r2SCAN predicts that Cu3Ag2Al2 (space group C2/m) has a bare Drude plasma energy of 7.39 eV, a smallest principal Drude plasma energy ħω_p of 7.15 eV, a lowest plasmon excitation energy of 13.33 eV, a −Re(ε)/Im(ε) at a wavelength of 633 nm of 0.73, an opaque-surface solar absorptance α_sol of 27 % and a daylight transmission at 10 nm thickness of 34 %.
r2SCAN gives CaMg4Rh2 (space group P42/mnm) a width of the hyperbolic frequency range of 0.00 eV and an absorptive part ε_2 of the interband dielectric function averaged from 800 to 2500 nm of 33.